At the r2SCAN+rVV10 level, atomic F adsorbed on fluorinated monoclinic HfO2(-111), with 18.3 F per nm² (surface concentration 0.76E14 cm-2) (remark: the surface is metastable, as it has a lower form; a bond of the surface opens) shows a shortest bond from adsorbate F to surface Hf of 2.06 Å.